Simulation summary

Al3 S4 Sb1 Se2 (Cm) was studied in GGA-PBEsol, where its formation energy equals -0.75 eV per atom.
Within HSE06 hybrid DFT, Cd3 Mg2 S1 Se4 (R3m) (+1.5% isotropic strain within the (0001) plane) is found to have a computed band gap of 2.04 eV.
Within PET-OMat-S (machine-learned potential), Cd2 S3 Se1 Zn2 (Pmm2) is found to have a lowest optical phonon at the zone centre (negative if imaginary) of 46.35 cm⁻¹.
Within GGA-PBEsol, Cu2 Te3 Ti1 (Imm2) is found to have a bulk modulus of 60 GPa.
Within GGA-PBEsol, Ca1 Cs1 Rb1 Se4 Th1 (P2/m) is found to have a transverse speed of sound in a polycrystal of 1.945 km/s and an elastic Debye temperature of 201.8 K.
Al1 H1 Na1 Sb1 (P6_3mc) was studied in MN15-L, where its hole mass (harmonic mean over directions) equals 0.315 m_e.
Within r2SCAN meta-GGA, Pt1 Rh2 (I4/mmm) is found to have a phonon-limited resistivity at 300 K of 7.3 μΩ cm.
Within HSE06 hybrid DFT, Al1 In1 (Pmmn) is found to have a volume of 22.9 Å³ per atom.
Ca1 Ir2 Zr1 (P4/mmm) (-1.5% isotropic strain within the (001) plane) was studied in GGA-PBEsol, where its energy relative to the unstrained cell equals 6.691 meV/atom and its mean in-plane stress, positive in tension equals -3.796 GPa.
Cs2Li4PSb (Pmm2) was studied in optPBE-vdW, where its computed band gap equals 0.66 eV.
Ba3In2As4 (C2/c) was studied in DFT-LDA (remark: doubtful: it includes the strain energy of another functional's geometry), where its formation energy equals -0.85 eV per atom.
Na1 Rb1 Te1 (P-62m) was studied in GGA-PBEsol, where its formation energy equals -0.76 eV per atom.
Within PET-OMat-S (machine-learned potential), Au1 La1 S2 (P2_1/m) (uniaxial [100] strain of +3.6%) (remark: doubtful) is found to have a volume of 32.1 Å³ per atom.
Within DFT-LDA, Cd3 Mg2 O5 (I4/mmm) (remark: doubtful: the gap is so narrow that the bands may be crossed or inverted) is found to have a computed band gap of 0.12 eV.
Ca1 Mg3 N6 P2 (P1) was studied in GGA-PBEsol, where its bulk modulus equals 148 GPa.
Within PET-MAD-S 1.6 (machine-learned potential), I1 Na1 Pb1 Se1 (R3m) is found to have a shear modulus (Hill average) of 14.13 GPa, a Young's modulus (Hill average) of 35.84 GPa, an elastic constant C11 of 46.13 GPa, an elastic constant C12 of 16.06 GPa, an elastic constant C13 of 17.32 GPa and an elastic constant C33 of 39.21 GPa.